Simulation summary

Calculations on Ga2Al2SnO8 in C2/m with r2SCAN yield a magnetic moment per atom of 0.00 Bohr magnetons per atom.
With r2SCANh, we obtain for Mo2WMgN6 in R3m a magnetic moment per atom of 0.00 Bohr magnetons per atom.
Calculations on Ni2CaSi2 in I4/mmm with r2SCAN yield a magnetic moment per atom of 0.00 Bohr magnetons per atom.
Calculations on IrRh4Sr2B4 in Fmmm with r2SCAN yield a magnetic moment per atom of 0.00 Bohr magnetons per atom.
Calculations on VB3 in C2/m with r2SCAN yield a magnetic moment per atom of 0.00 Bohr magnetons per atom.
With r2SCAN0, we obtain for Lu2O3 in C2/m a magnetic moment per atom of 0.00 Bohr magnetons per atom.
With r2SCAN+rVV10, we obtain for Bi2BaKO6 in Fm-3m a magnetic moment per atom of 0.00 Bohr magnetons per atom.
Calculations on SnIn3O6 in Ibca with r2SCAN yield a magnetic moment per atom of 0.00 Bohr magnetons per atom.
Calculations on KBeP in Pnma with r2SCAN+rVV10 yield a magnetic moment per atom of 0.00 Bohr magnetons per atom.
With r2SCAN, we obtain for B4AsP3 in I-42m a magnetic moment per atom of 0.00 Bohr magnetons per atom.
Calculations on Cs4RbSnP3 in P21/c with r2SCAN+rVV10 yield a magnetic moment per atom of 0.00 Bohr magnetons per atom.
Calculations on Zr5Li2N7 in C2/m with r2SCAN yield a magnetic moment per atom of 0.00 Bohr magnetons per atom.